DFT results

Calculations on a Ga atom (bonded to 4 O; 3.51 Å from the defect) at interstitial H (charge -1; as H on metal; nearest metals Ga at 1.6 Å, Zn at 2.4 Å, Zn at 2.4 Å, Zn at 2.8 Å and In at 3.0 Å) in low-density amorphous structure of InGaZnO₄ at 5.24 grams per cubic centimetre with HSE06 on r2SCAN geometries (remark: such values missed their lab check; a learned potential made the glass; usually not the lowest form at this charge) yield a C_Q (e²qQ/h) of ⁷¹Ga of 24.0 MHz.